Calculated properties

| formula | space group | system | functional | remark | Y 3d initial-state CLS (binding-energy scale, perfect-crystal reference) of one atom at a distance of 3.1 Å from the defect centre [eV] | Y 3d initial-state CLS (binding-energy scale, perfect-crystal reference) of one atom at a distance of 3.4 Å from the defect centre [eV] | Y 3d initial-state CLS (binding-energy scale, perfect-crystal reference) of one atom at a distance of 3.8 Å from the defect centre [eV] | Y 3d initial-state CLS (binding-energy scale, perfect-crystal reference) of one atom at a distance of 4.3 Å from the defect centre [eV] | initial-state Y 3d core-level binding-energy shift relative to the perfect crystal (single atom 4.5 Å from the defect center, lower value of the 2 inequivalent sites at that distance) [eV] | initial-state chemical shift of the yttrium 3d binding energy, referenced to the perfect lattice, for the atom with the higher value of 2 distinct kinds lying 4.5 Å from the centre of the defect [eV] |
|---|---|---|---|---|---|---|---|---|---|---|
| cubic yttria | Ia-3 | Zr_Y-Al_Y associate, net charge -1, at the Y lattice position having 6 O atoms 2.25 to 2.33 Å away | r2SCAN | such values missed their lab check, which had only other elements | -0.30 | -0.36 | -0.21 | -0.40 | -0.52 | -0.42 |